| compound | case | method | remark | segregation energy from its most stable site in bulk W (negative if bound) [eV] |
|---|---|---|---|---|
| oxygen diffusion along the Σ=13 (510)[001] symmetric tilt boundary of body-centred cubic W | - | RPBE | the same calculation in r2SCAN missed its lab check | -3.15 |
| F diffusion along the coincidence interface of W(001) with TiN(001) | 8:9 supercell match, relative rotation 45°, with the strain (-0.2% and -0.2%) applied to TiN | DFT (PBEsol) | the same calculation in r2SCAN missed its lab check; an idealized interface | -4.89 |